When the removal of one surface atom as GaCl3(g) on initially bare amorphous InGaZnO4, after adsorbing 7.7 HCl per nm² (1.16 nm² cell) is calculated with rev-vdW-DF2//r2SCAN+rVV10 (remark: not checked against measurements; a rebuilt layer, which a real surface needn't reach; an upper bound; one patch of a glass that a learned potential made), the removal energy (at the easiest site found, with any ligands taken from the surface) is 3.65 eV.
We ran LDA on Sc-substituted AlN in the zinc blende structure, with a Sc cation site fraction of 58.3% (fully relaxed, single Sc$_{28}$Al$_{20}$N$_{48}$ SQS) and found that its lattice constant a is 4.610 Å.
We ran RPBE ΔSCF on r2SCAN+rVV10 geometries on an O atom (bonded to C and Zr; one of 4 alike) of gaseous tetrakis(tert-butoxo)zirconium (Zr(OtBu)4) (free gas-phase molecule) (remark: its lab check passed, but lacked some of these elements) and found that its core-level O 1s binding energy (from the vacuum level, calibrated to one measured line) is 535.96 eV and its core-level O 1s binding-energy shift (relative to O bonded to 2 H in gaseous H2O) is -3.94 eV.
We ran r²SCAN on an O atom (bonded to 1 In and 3 Zn; 3.46 Å from the defect) at interstitial H (charge -1; as a hydroxyl; nearest metals Zn at 2.4 Å, Zn at 2.5 Å, Zn at 2.5 Å, Zn at 2.6 Å and Zn at 2.7 Å) in amorphous In-Zn oxide (In:Zn = 1:5) (remark: such values missed their lab check; a learned potential made the glass; metals trap two of the electrons, and in HSE06 such forms are almost never as stable as charge +1; includes a lasting rearrangement of the glass) and found that its quadrupole coupling C_Q of ¹⁷O is -1.85 MHz and its field-gradient asymmetry η is 0.85.
When the inelastic electron–CF$_2$ICF$_2$I collision yielding the cation CF$_2$I⁺ and the anion CF$_2$I⁻ in the gas phase (parent molecule: tetrafluoro-1,2-diiodoethane) is calculated with CCSD(T)//ωB97X-D3(BJ) (remark: not checked against measurements), the thermochemical threshold energy at 0 K is 9.26 eV.
We ran PBEsol ΔSCF on r2SCAN+rVV10 geometries on a C atom (in C5H13OSi; bonded to H, O and 2 C) of the adsorbed product of the step O-SiMe2(NMe2)* + iPrOH → O-SiMe2(OiPr)* + HNMe2 (earlier: SiMe2(NMe2)2 binds at O-H and loses NMe2 as HNMe2) on α-cristobalite SiO$_2$ (101) with silanol number α$_{OH}$ = 4.9 nm⁻² (single silanols) (adsorption density 0.61 nm⁻²) (remark: its lab check passed, but had no case like this; the product may have lower forms) and found that its core-level C 1s binding energy (from the vacuum level of the adsorbate-free surface, calibrated to one measured line) is 292.61 eV.
We ran r2SCAN+rVV10//rev-vdW-DF2 on Ru(CH3C(CH2)C(CH2)CH2) adsorbed on Ru/Si-terminated CsCl-type RuSi(110) (remark: the same calculation in rev-vdW-DF2 missed its lab check) and found that its formation energy (against Ru(s), CH4(g) and H2(g)) is 6.19 eV.
When the reaction Si-Si + NH3 → Si-NH2 + H-Si of one molecule with one Si-Si bond in hydrogenated amorphous silicon, with 10% H (modelled as H12Si108) (at one 2.36 Å bond picked as typical, with the attacked Si bonded to 4 Si, and the leaving Si to 4 Si at angles of 88°, 102° and 111° to the bond) is calculated with r2SCAN+rVV10 (remark: this method missed its lab check on reaction energies; a learned potential made the glass; other bonds change too; some cells of the glass have a lower form; the search may have missed a lower form), the reaction energy (from the free gas and the empty glass, negative if favourable) is 2.20 eV.
When Zr(NMe2)4 adsorbed on TiN(111), with a full layer of NH in the places of the next N (associative (non-dissociative) adsorption at 0.68 nm⁻²) is calculated with r2SCAN+rVV10 (remark: an idealized termination), the net Bader charge on the adsorbate is 0.03 e and the work function change on adsorption is 0.02 eV.
When Zr(MeCp)2Me(OMe) adsorbed on hydroxylated α-Al2O3(0001), with 15.3 bridging OH per nm² (associative (non-dissociative) adsorption at 0.73 nm⁻²) is calculated with r2SCAN+rVV10, the net Bader charge on the adsorbate is 0.01 e and the vacuum level shift on adsorption is 0.13 eV.
We ran r2SCAN on r2SCAN+rVV10 geometries on a free-standing (101) film of 8 cation layers cut from polar orthorhombic (Pca21) ZrO2 (polar axis c, with 3 H2O taken up on each face per 37 Å² cell) (remark: not checked against measurements) and found that its energy of the crystal that it was cut from relative to the bulk monoclinic (P21/c) phase is 50.0 meV per cation.
We ran ωB97M-V//ωB97X-D3(BJ) on gaseous AlH3(OMe2) (name: (dimethyl ether)trihydridoaluminium) and found that its H 1s share of the orbital emptied by vertical ionization is 70 %, its Al 3p share of the orbital emptied by vertical ionization is 24 % and its root-mean-square radius of the orbital emptied by vertical ionization is 1.7 Å.